{"compound": "sixfold-coordinated site on ScF3(100)", "system": "top Sc atom (originally bonded to 6 F) carrying 2 PMe3, surface unit cell of 1.62 nm²", "method": "r²SCAN+rVV10", "remark": "a state may be metastable", "Bader charge of the Sc atom [e]": 2.12, "total Bader charge of the ligands [e]": 0.29, "outward displacement of the Sc atom [Å]": 2.67, "length of the Sc atom's shortest bond to the surface [Å]": 2.02, "number of the Sc atom's remaining bonds to the surface": 3}